Computed values

Q: What does r2SCAN+rVV10 give for Pb3MgBr8 [R-3m]?
A: The effective mass of holes in the a–b plane is 2.1 m₀ and the hole effective mass along the c axis is 2.3 m₀.

Task: estimate the r²SCAN result for Rh₄BiSb₁₂ [Im3̄].
Answer: interband part of Im ε(ω) at a photon energy of 0.5 eV 11, interband part of Im ε(ω) at a photon energy of 0.75 eV 15, interband part of Im ε(ω) at a photon energy of 1 eV 27, interband part of Im ε(ω) at a photon energy of 1.25 eV 25, interband part of Im ε(ω) at a photon energy of 1.5 eV 21 and interband part of Im ε(ω) at a photon energy of 2 eV 25

Task: estimate the r²SCAN result for Ba₂SrWO₆ [Pn3̄].
Answer: energy above hull (E_hull) 12 meV/atom, energy of cohesion 6.07 eV/atom, density ρ 6.70 g/cc and heat of formation with spin-orbit effects included -2.978 eV/atom

Task: estimate the r2SCAN+rVV10 result for C₁₇H₁₉ClO [P1̄].
Answer: average C Bader charge 0.01 e, average H Bader charge 0.07 e, average O Bader charge -1.14 e and average Cl Bader charge -0.34 e

Q: What does r2SCAN+U give for Bi₂InCrO₆ [P2₁/c]?
A: The ratio of bulk modulus to shear modulus is 2.54, the longitudinal sound velocity v_L is 5.37 km s⁻¹, the transverse acoustic velocity is 2.73 km s⁻¹, the mean acoustic wave velocity is 3.06 km s⁻¹, the Debye temperature (Θ_D) is 390 K and the κ_min is 1.1 W/m·K.

Task: estimate the r²SCAN result for Y2GaSe [R-3m].
Answer: PDOS(E_F) of yttrium 4d orbitals per eV per atom of Y 0.48, PDOS(E_F) of gallium 4s orbitals per eV per atom of Ga 0.005, PDOS(E_F) of gallium 4p orbitals per eV per atom of Ga 0.36 and PDOS(E_F) of selenium 4p orbitals per eV per atom of Se 0.029

Task: estimate the r²SCAN result for BaAgIn₃ [Cmcm].
Answer: electron occupation of the 5p subshell per barium atom 6.0, mean energy of the filled barium 5p states measured from the Fermi level -13.86 eV, electron occupation of the 4d subshell per silver atom 9.8, mean energy of the filled silver 4d states measured from the Fermi level -5.05 eV, electron occupation of the 5s subshell per indium atom 1.3 and mean energy of the filled indium 5s states measured from the Fermi level -5.33 eV

Task: estimate the r²SCAN result for BaPd₂As₂ [P4/nmm].
Answer: interband part of Im ε(ω) at a photon energy of 0.5 eV 48, interband part of Im ε(ω) at a photon energy of 0.75 eV 37, interband part of Im ε(ω) at a photon energy of 1 eV 31, interband part of Im ε(ω) at a photon energy of 1.25 eV 23, interband part of Im ε(ω) at a photon energy of 1.5 eV 13 and interband part of Im ε(ω) at a photon energy of 2 eV 7.1

Q: What does r2SCAN shifted to the HSE06 gap with spin–orbit coupling give for Na₂IrH₅ [Pnma]?
A: The direct absorption onset at α = 1 μm⁻¹ is 3.88 eV, the computed E_onset − E_g is 0.11 eV, the direct absorption onset at α = 10 μm⁻¹ is 4.70 eV, the absorption coefficient at 589 nm from direct transitions is 0.00 per μm and the theoretical maximum power conversion efficiency of a 0.5 μm thick solar cell from direct absorption is 0.1 %.

Q: What does r²SCAN give for LaPdPtSb2 [P4/nmm]?
A: The Pd quadrupolar coupling constant C_Q (absolute value) is 25.7 MHz and the highest Pd NQR frequency is 7.70 MHz.

Q: What does r²SCAN give for Cs₃Hg₂F₉ [P3̄m1]?
A: The density of states effective mass for electrons is 2.4 m₀, the effective density of states in the conduction band at 300 K is 9.3e+19 cm^-3, the energy difference from the first conduction band to the next with the same spin is 0.02 eV, the effective mass of holes is 3.0 m₀, the density of states effective mass of holes is 4.3 m₀ and the N_v at 300 K is 2.2e+20 cm^-3.

Task: estimate the r²SCAN result for Pd₃Pt₂Ag [P4/mmm].
Answer: PDOS(E_F) of palladium 4d orbitals per eV per atom of Pd 1.19, PDOS(E_F) of platinum 5d orbitals per eV per atom of Pt 1.48 and PDOS(E_F) of silver 4d orbitals per eV per atom of Ag 0.096

Q: What does r2SCAN+U give for Na₂MgFeF₇ [Imma]?
A: The m_h* along a is 50 m₀.

Q: What does HSE give for SrTcO₄F [C2/m]?
A: The computed smallest valence-to-conduction band separation at the same k-point is 4.71 eV and the computed band gap including spin-orbit coupling is 4.65 eV.

Q: What does r2SCAN+U+rVV10 give for NaFeCl₅ [C2/c]?
A: The hole effective mass along a direction 3° from [101̄] is 2.0 m₀, the effective hole mass parallel to b is 6.5 m₀ and the hole effective mass along a direction 14° from [101] is 7.7 m₀.

Q: What does r²SCAN give for Hf₂Co₂Ag [P4/mbm]?
A: The electron occupation of the 5d subshell per hafnium atom is 3.2, the mean energy of the filled hafnium 5d states measured from the Fermi level is -2.41 eV, the electron occupation of the 3d subshell per cobalt atom is 7.8, the mean energy of the filled cobalt 3d states measured from the Fermi level is -2.23 eV, the electron occupation of the 4d subshell per silver atom is 9.7 and the mean energy of the filled silver 4d states measured from the Fermi level is -5.37 eV.

Q: What does r²SCAN give for SrNi₂Sn [Pmma]?
A: The ω_p is 3.43 eV, the Fermi-surface rms average of v_F is 3.39 ×10⁵ m/s, the ρ·λ is 15.6 ×10⁻¹⁶ Ω m², the smallest intraband plasma frequency is 3.23 eV, the largest principal plasma frequency is 3.57 eV and the best-axis ρλ is 13.8 ×10⁻¹⁶ Ω m².

Task: estimate the r²SCAN result for TiTcFeSb [F4̄3m].
Answer: volume 14.6 Å³ per atom

Q: What does r²SCAN give for Y₇Ni₂Se₂ [Imm2]?
A: The C11 is 117 GPa, the C12 is 45.9 GPa, the C13 is 44.9 GPa, the C22 is 116 GPa, the C23 is 38.6 GPa and the C33 is 91.5 GPa.

Task: estimate the r2SCAN+rVV10 result for C₁₆H₃₀N₄O₂S₂ [P1̄].
Answer: C11 28.9 GPa, C12 12.2 GPa, C13 9.1 GPa, C22 23.9 GPa, C23 6.4 GPa and C33 19.9 GPa

Q: What does r2SCAN+rVV10 give for BiSb₂As [R3m]?
A: The worst-axis resistivity scaling figure of merit ρ_0 × λ is 81.2 ×10⁻¹⁶ Ω m².

Q: What does r²SCAN give for Hf₂Ru₅ZnB₂ [P4/mbm]?
A: The average Hf Bader charge is 1.74 e, the average Ru Bader charge is -0.58 e, the average Zn Bader charge is 0.14 e and the average B Bader charge is -0.35 e.

Task: estimate the r2SCAN+U result for wolframite-type manganese molybdate.
Answer: hole mass 19° off the ab-plane normal 2.3 m₀, m_h* (19° from a) 5.2 m₀ and effective hole mass parallel to b 34 m₀

Task: estimate the r2SCAN+rVV10 result for Cs2Ce2SnS6 [C2/m].
Answer: density of states effective mass for electrons 25 m₀, effective density of states in the conduction band at 300 K 3.1e+21 cm^-3, spacing of the two lowest CBs 0.00 eV, effective mass of holes 4.3 m₀, density of states effective mass of holes 5.9 m₀ and N_v at 300 K 3.6e+20 cm^-3